Calculated properties

| Crystal | Symmetry | Method | Remark | Electron band mass [m_e] |
|---|---|---|---|---|
| Hf1 S4 Sr2 | I4/mmm | r²SCAN | doubtful | 0.27 |
| Cs3RbO4 | C2 | LDA | - | 1.62 |
| Ca1 Cd2 Te5 Zn2 | Imm2 | r²SCAN | - | 0.14 |
| Cd1 Se3 Te1 Zn3 | R3m | r²SCAN | - | 0.12 |
| Ca2 O1 Po1 | P4/nmm | r²SCAN | - | 0.34 |
| As1 B1 Ga1 Sb1 | I2₁2₁2₁ | LDA | - | 0.27 |
| F3 H1 Li4 | Pm3̄m | r²SCAN+D4 | - | 1.24 |
| Ag1 Ir1 S2 | P3̄m1 | GAM | - | 0.27 |
| Sr2ZnO3 | Immm | r²SCAN | - | 0.35 |
| Ba1 Mg2 S3 | Immm | PBEsol | - | 0.43 |
| B1 Ca3 O3 Sb1 | P6₃/mmc | r²SCAN+D4 | - | 0.71 |
| LiZn2AlS4 | I-42m | r²SCAN | - | 0.26 |
| Al5 Ga1 In1 P4 Sb3 | Cm | vdW-DF-C09 | - | 0.30 |
| Cl4 Ga3 O4 Tl1 | Fmm2 | r²SCAN+D3(BJ) | - | 0.38 |
| Be1 Mg1 S4 Zn2 | R3m | LDA | - | 0.22 |
| In1 N4 Sc2 Y1 | P2/m | N12 | - | 0.27 |